Calculated properties

otherwise clean GaP(110), reaction Al(CH3)2* → AlCH3* + CH3* (decomposition of an adsorbed fragment; the group's CH3 moves to a surface Ga atom that is bonded to its site, and its Al atom bonds to a surface P atom that is two bonds from its site) at two bonded surface atoms (Ga-CH3 and P-Al(CH3)2), 1.25 nm² cell by r2SCAN+rVV10 (remark: the surface rearranged as it relaxed) => newly formed C–Ga bond distance in the final state 1.97 angstrom, newly formed Al–P bond distance in the final state 2.39 angstrom